Calculated properties

trigonal Al<sub>3</sub>B<sub>3</sub>N<sub>4</sub>As<sub>2</sub> in P3m1 (lattice fixed to that of Al<sub>3</sub>B<sub>3</sub>N<sub>4</sub>P<sub>2</sub>) was studied in revTPSS, where its density of states within about 0.4 eV of the Fermi energy equals 0.123 states/eV per atom.

NbNi9Al2 in P4/mmm was studied in PW91 (remark: doubtful), where its density of states within about 0.4 eV of the Fermi energy equals 0.493 states/eV per atom.

CoNi3Si8 in C2/m was studied in PW91, where its density of states within about 0.4 eV of the Fermi energy equals 0.186 states/eV per atom.

orthorhombic Hf<sub>4</sub>CN<sub>2</sub> in F222 was studied in DFT (PBEsol), where its density of states within about 0.4 eV of the Fermi energy equals 0.484 states/eV per atom.